formula, space group, system, theory, remark, result
SnCdAu10, No. 5, +0.75% biaxial strain in the (001) plane, SevenNet-l3i5 (machine-learned potential), -, "energy relative to the unstrained cell 0.384 meV/atom; mean in-plane stress, positive in tension 0.447 GPa"
MgGeO2, No. 99, at 1.5 GPa, rev-vdW-DF2, -, lattice constant a 3.755 Å; lattice constant c 4.081 Å; density 3.721 g/cm³; mean distance to the nearest neighbour 1.998 Å; shortest distance from Mg to its first shell of neighbours 1.968 Å; longest distance from Mg to its first shell of neighbours 1.968 Å
AlBN2, No. 156, -, mBJ, -, mean electron effective mass 0.50 electron masses
cadmium(II) chloride, -, "2D form, +1% uniaxial strain in its plane, at right angles to a shortest lattice vector", HSE06 hybrid DFT, -, electron affinity 3.56 eV
Ga2VSc, No. 47, -, DFT (PBEsol), -, density 6.287 g/cm³; mean distance to the nearest neighbour 2.667 Å; lattice constant a 2.795 Å; lattice constant b 3.855 Å; lattice constant c 5.768 Å; mean distance from the V site to its 12 nearest neighbours 2.752 Å
Pb2ZrTaO6, P4/mmm, at 8 GPa, optB88-vdW, -, volume 13.6 Å³ per atom
GaInAg2O4, No. 187, -, MACE-MPA-0 (machine-learned potential), -, lowest optical phonon at the zone centre (negative if imaginary) 20.67 cm⁻¹
PbSnSeTe, No. 123, -, DFT-LDA, -, volume 29.1 Å³ per atom
Fe4PtPdNi2, Pmm2, -, DFT (PBEsol), -, volume 12.1 Å³ per atom
Ni2MgO3, No. 164, -1% biaxial strain in the (0001) plane, DFT (PBEsol), -, strain normal to the (0001) plane 0.960 %
TiVO4, Pc, +1.12% shear strain between [001] and [010], PET-OMat-S (machine-learned potential), -, energy relative to the unstrained cell 0.603 meV/atom; shear stress 1.493 GPa
Ti2LaKO6, No. 225, -, GW (G0W0 from PBEsol), -, calculated smallest direct gap 3.268 eV
CuKH3, No. 140, -2.4% uniaxial strain along [110], DFT (PBEsol), "doubtful: the cells may differ in a second way, such as a distortion that only some of them made, so their differences needn't come from the stated change", lowest optical phonon at the zone centre (negative if imaginary) 75.47 cm⁻¹
Ga2SeTe2, -, sheet, r2SCAN meta-GGA, -, density of states within about 0.2 eV of the Fermi level 0.332 states/eV per atom
HfCo2Si2, No. 139, "+2.4% uniaxial strain along [001], other dimensions held", PET-OMAD-S (machine-learned potential), -, lowest optical phonon at the zone centre (negative if imaginary) 135.0 cm⁻¹
Ni5Fe2Mn3, No. 123, +1.5% biaxial strain in the (001) plane, DFT (PBE), -, lattice constant a 3.021 Å; lattice constant c 13.39 Å; density 7.743 g/cm³; mean distance to the nearest neighbour 2.512 Å; shortest distance from Ni to its first shell of neighbours 2.466 Å; longest distance from Ni to its first shell of neighbours 3.021 Å
Cd8NaCsAs6, No. 47, -, MACE-MPA-0 (machine-learned potential), -, bulk modulus 24 GPa
GaB5P6, No. 8, +0.75% biaxial strain in the (001) plane, GFN1-xTB (tight binding), -, calculated band gap 0.49 eV
MoSSe, P3m1, -, PET-OMAD-S+D3(BJ) (machine-learned potential), -, volume 17.4 Å³ per atom
ZnGe2SiO5, No. 156, -, rVV10, -, formation energy -1.41 eV per atom
Hf3CN2, C2/m, -, PET-OMAD-S (machine-learned potential), -, lowest optical phonon at the zone centre (negative if imaginary) 126.0 cm⁻¹
CaGaSiH, P3m1, -, DFT-LDA, without LO-TO splitting, highest zone-center phonon frequency 1184 cm⁻¹
Ga4Al2As5Sb, Pm, -, DFT (PBEsol), without LO-TO splitting, highest zone-center phonon frequency 367 cm⁻¹
K2LiVS4, Fddd, -1% biaxial strain in the (001) plane, DFT-LDA, -, "hole mass (harmonic mean over directions) 1.542 m_e; energy relative to the unstrained cell 0.702 meV/atom; mean in-plane stress, positive in tension -0.501 GPa"